SevenNet-l3i5 (machine-learned potential) gives orthorhombic ordered Sn$_{0.75}$Ge$_{0.25}$C [Amm2] a mixing energy relative to GeC and SnC in the P42/mnm structure of 40.53 meV per atom.